First-principles data

Formula  Symmetry  Theory  Calculated energy band gap [eV]
Y$_{3}$MgN  Pmmm  r2SCAN  0.00
ZrTaHfSi$_{6}$  P2  HSE06  0.00